1. In2AlP3 in Cc, no. 9: r2SCAN+rVV10 (remark: doubtful: it includes the strain energy of another functional's geometry) enthalpy of formation -0.47 eV per atom
2. Zr2NSe in R-3m, no. 166: SevenNet-0 (machine-learned potential) enthalpy of formation -1.46 eV per atom
3. W2S3Te in P3m1, no. 156: DFT (r2SCAN) (remark: doubtful: it includes the strain energy of another functional's geometry) enthalpy of formation -0.62 eV per atom
4. TiCoGe2Si2 in R3m: PW91 enthalpy of formation -0.22 eV per atom
5. Ta3Mn3Sn2 in P-6m2, no. 187: DFT (PBE) enthalpy of formation 0.13 eV per atom
6. Tl2Pb2CuO6 in I4/mmm, no. 139: SevenNet-l3i5 (machine-learned potential) enthalpy of formation -0.72 eV per atom
7. HfZr3S8 in Pm, no. 6: DFT (LDA) (remark: doubtful: it includes the strain energy of another functional's geometry) enthalpy of formation -1.72 eV per atom
8. ZrNiGe2 in Immm, no. 71: PET-OMat-S (machine-learned potential) enthalpy of formation -0.30 eV per atom